DFT results

formula; system; method; remark; lower bound on the orders of magnitude by which uptake is faster on Mo(110) than on Si3N4 at 250 °C; lower bound on the orders of magnitude by which uptake is faster on Mo(110) than on Si3N4 at 400 °C; lower bound on the orders of magnitude by which uptake is faster on Mo(110) than on Si3N4 at 550 °C; upper limit of log10 of the uptake rate on Mo(110) over that on Si3N4 at 250 °C; upper limit of log10 of the uptake rate on Mo(110) over that on Si3N4 at 400 °C; upper limit of log10 of the uptake rate on Mo(110) over that on Si3N4 at 550 °C
clean Mo(110) vs. a-Si3N4 bearing 4.3 NH2/nm² and 4.3 NH/nm²; "initial uptake of MoO2Br2 after the inhibitor acetylacetone (enol) (100 Pa; a full layer wherever it stays), precursor at 10 Pa"; transition-state theory on rev-vdW-DF2//r²SCAN+rVV10 (no better than guessing on published processes); "this method missed its lab check on sticking probabilities; first steps on ideal surfaces, not a film's selectivity; one patch of a glass that a learned potential made; the limits are for a further step that takes 1 s or no time; the slab has a lower form; this approach missed its lab check on selectivity; uptake on Mo(110) is rough"; -10.0; -11.8; -12.7; -7.0; -6.4; -5.8